1. Np2UF11 (space group #72): r2SCAN+U electrons per atom (filled shells, U 6d) 1.1, band centre from the Fermi level (filled shells, U 6d) -6.72 eV, electrons per atom (filled shells, U 5f) 2.5, band centre from the Fermi level (filled shells, U 5f) -2.23 eV, electrons per atom (filled shells, Np 6d) 1.0, band centre from the Fermi level (filled shells, Np 6d) -6.44 eV
2. Zn9MgCa2 (space group #166): DFT-r2SCAN mean Bader charge (Ca) 1.30 e, mean Bader charge (Mg) 1.52 e, mean Bader charge (Zn) -0.46 e
3. InScMnS3 (space group #63): DFT-r2SCAN nearest neighbours (Mn–S) 2.33 Å, nearest neighbours (Sc–S) 2.59 Å, nearest neighbours (In–S) 3.05 Å
4. ZnCuY (space group #187): DFT-r2SCAN bulk modulus 80 GPa
5. Sr2TeSe (space group #160): r2SCAN+rVV10 electron density of states mass 1.3 m_e, effective density of conduction states at 300 K 3.7e+19 per cm³, distance to the next conduction band 1.56 eV, hole mass 1.1 m_e, hole density of states mass 1.8 m_e, effective density of valence states at 300 K 6.1e+19 per cm³
6. La5AgPb3 (space group P63/mcm): DFT-r2SCAN nearest neighbours (La–Ag) 3.21 Å, nearest neighbours (La–Pb) 3.32 Å, nearest neighbours (La–La) 3.49 Å
7. ZnRbSbTe3 (space group #63): r2SCAN+rVV10 colour CIELAB (L*) 73, colour CIELAB (a*) -4, colour CIELAB (b*) 5, colour CIELAB (C*) 6
8. VCr3Al2 (space group P4mm): DFT-r2SCAN magnetisation 0.056 T, spin polarisation at Fermi level -33 %